DFT results

DFT (r2SCAN) gives a neutral vacant phosphorus site (site 1 of 2) in monoclinic Au2KCs3P2 in Pm, monoclinic (supercell of 32 atoms) (remark: doubtful: the moment doesn't fit the electron count, so bands are partly filled on this k-mesh) a cell spin magnetic moment of 0.750 Bohr magnetons and a maximum atom-resolved spin moment of 0.034 Bohr magnetons.
DFT (r2SCAN) predicts that rhombohedral Sc2SbTe in R3m, rhombohedral has a V/N of 26 Å³ per atom.
DFT-PBEsol predicts that an arsenic atom occupying an aluminum lattice site in cubic Al3Fe2Si in Fd-3m, cubic (1 out of 12) has an energy of substitution of 1.1 eV.
rVV10 predicts that monoclinic Sn3Hf2Se10 in C2/m, monoclinic has an avg. interlayer spacing of 6.062 Å.
DFT-PBEsol predicts that PdAl2 in Fm-3m has an average DOS within approximately ±0.4 eV of the Fermi level of 0.395 states/eV per atom.
r2SCAN+SOC predicts that a (110)-oriented tetragonal Au2PtMg3 surface in P4/mmm, tetragonal (6.7 Å thick layer) (remark: doubtful: it includes the strain energy of another functional's geometry) has a surface energy per unit area of 1.0 J m-2.
hybrid DFT (HSE06) predicts that a silicon atom occupying a nitrogen lattice site (site 6 of 8) in monoclinic ZnN6 in C2, monoclinic (1 out of 48) has a calculated largest energy gap near the Fermi level of 2.248 eV, a calculated energy separation between the highest filled and lowest empty states of 2.248 eV, a cell spin magnetic moment of 1 Bohr magnetons and a maximum atom-resolved spin moment of 0.262 Bohr magnetons.
DFT-PBEsol gives a nitrogen atom occupying a sulfur lattice site (next to 3 Ge) in monoclinic SnGe6S3Te4 in Cm, monoclinic (1 out of 6) a cell length a of 7.104 Å, a cell length b of 27.19 Å, a lattice parameter c of 4.155 Å, an average of the 3 shortest interatomic distances from the doping site of 1.922 Å and a ΔV_atom/V_atom of -1.899 %.
Experiment gives ZrO2 (phase not stated) an electron affinity of 2.4 eV. HISS predicts that a (010)-oriented orthorhombic-I zirconia surface in Pbca, orthorhombic (5.0 Å thick layer) has an electron affinity of 3.0 eV.
hybrid DFT (HSE06) predicts that a copper atom occupying a cobalt lattice site in γ′-Co3Ta (1 out of 24) has an average DOS within approximately ±0.4 eV of the Fermi level of 0.365 states/eV per atom.
vdW-DF-cx gives neutral hydrogen at an interstitial site in monoclinic Mn6N in C2/m, monoclinic (in the manganese-rich limit, using a cell of 28 atoms) (remark: doubtful: it includes the strain energy of another functional's geometry) an E_form of 0.3 eV.
r2SCAN+rVV10 gives a cobalt atom occupying an indium lattice site (next to 1 Ga and 3 S) in rhombohedral GaInSSe in R3m, rhombohedral (x_Co = 25%) (remark: doubtful: the moment doesn't fit the electron count, so bands are partly filled on this k-mesh) a cell spin magnetic moment of 1.75 Bohr magnetons and a maximum atom-resolved spin moment of 1.598 Bohr magnetons.
hybrid DFT (HSE06) predicts that the (110) surface of GaAsO4 in C2221 (5.0 Å film) has a calculated Eg^dir of 5.580 eV.
hybrid DFT (HSE06) gives trigonal K2Fr4ICl5 in P-3m1, trigonal a formation energy referenced to the P-3m1 phases of Fr2KI3 and Fr2KCl3 of 3.757 meV per atom.
DFT-PBEsol predicts that monoclinic BeCd2Mg3S3Te3 in Cm, monoclinic has an E_f of -0.8 eV atom⁻¹.
DFT (r2SCAN) gives Au4Cu3 in I4/mmm an E_f of 0.0 eV atom⁻¹.
hybrid DFT (HSE06) predicts that a germanium atom occupying a carbon lattice site in tetragonal lanthanum platinum borocarbide (LaPt2B2C) in I4/mmm, tetragonal (1 out of 5) has an average DOS within approximately ±0.4 eV of the Fermi level of 0.294 states/eV per atom.
MACE-MPA-0 (machine-learned potential) predicts that rhombohedral Cu2Co3 in R-3m, rhombohedral has a C44 of 69.41 GPa, a ν_VRH of 0.295, a polycrystalline longitudinal sound velocity of 5.695 km/s, a polycrystalline transverse sound velocity of 3.070 km/s and a θD^el of 454.1 K.
TM predicts that orthorhombic Al4Cu2Fe in Fmmm, orthorhombic has a calculated VBM–CBM gap of 0.0 eV.
hybrid DFT (HSE06) predicts that an indium atom occupying a silver lattice site (site 1 of 3) in monoclinic Ag9Mg2Sr in C2/m, monoclinic (1 out of 27) (remark: doubtful: it includes the strain energy of another functional's geometry) has an energy of substitution of -0.2 eV.
SOGGA predicts that a (100)-oriented perovskite GaLuO3 surface in Pnma, orthorhombic (8.3 Å thick layer) (remark: doubtful: it includes the strain energy of another functional's geometry) has a surface energy per unit area of 1.4 J m-2.
DFT (LDA) predicts that a (100)-oriented tetragonal InScSr surface in P4/nmm, tetragonal (4.9 Å thick layer) (remark: doubtful: it includes the strain energy of another functional's geometry) has a surface energy per unit area of 1.0 J m-2.
DFT (r2SCAN) gives a neutral vacant platinum site in tetragonal PtBaSi3 in I4mm, tetragonal (supercell of 25 atoms) an average DOS within approximately ±0.4 eV of the Fermi level of 0.309 states/eV per atom.
LDA (VWN) predicts that Fe7Co5Ni2 in P4/mmm has an average DOS within approximately ±0.4 eV of the Fermi level of 1.153 states/eV per atom, a spin polarization near the Fermi level of -71.95 % and a maximum atom-resolved spin moment of 2.699 Bohr magnetons.